DFT results

Q: What does r2SCAN meta-GGA give for La3Pt7Si4 (C2/m)?
A: The absorption cross section per unit volume of a small sphere in water from 400 to 700 nm is 13 μm²/μm³ and the absorption cross section per unit volume of a small sphere in water from 700 to 1350 nm is 5.9 μm²/μm³.